| compound | functional | remark | result |
|---|---|---|---|
| individual Ag adatom on a bare (-111)-oriented monoclinic ZrO<sub>2</sub> substrate | r²SCAN+rVV10 | - | distance to the nearest O atom (at the easiest hop's saddle) 2.38 Å; height above the clean surface's outermost atom (at the easiest hop's saddle) 1.73 Å; Bader charge (at the easiest hop's saddle) 0.01 e; magnitude of its Hirshfeld spin moment (at the easiest hop's saddle) 0.72 μB |
| a single Sn adatom on TiN(111), with a full layer of O in the places of the next N | r²SCAN+rVV10 | an idealized termination | distance to the nearest O atom (at its lowest site) 2.17 Å; height above the clean surface's outermost atom (at its lowest site) 1.59 Å; Bader charge (at its lowest site) 1.44 e; magnitude of its Hirshfeld spin moment (at its lowest site) 0.00 μB |
| single Ru adatom on bare rutile TiO2(110) | r²SCAN+rVV10 | the adatom is metastable, as it's lower once it enters or rearranges the surface; depends on the slab's thickness | distance to the nearest O atom (at its lowest site) 1.98 Å; height above the clean surface's outermost atom (at its lowest site) 0.38 Å; Bader charge (at its lowest site) 0.52 e; magnitude of its Hirshfeld spin moment (at its lowest site) 0.00 μB |